Simulation summary

At the r²SCAN+rVV10 level, a free-standing (10-11) film of 2 cation layers cut from hexagonal (P-3m1) La2O3 (clean slab, indexed to a 3.9 × 3.9 × 6.1 Å bulk cell) (remark: not checked against measurements; the film left that phase as it relaxed, and what it became depends on the search) shows a surface excess energy per unit area relative to the parent crystal, averaged over both sides of 0.892 J/m², an energy relative to the bulk hexagonal (P-3m1) phase of 761.8 meV per cation and a magnitude of the vacuum-level step across the film of 0.00 eV.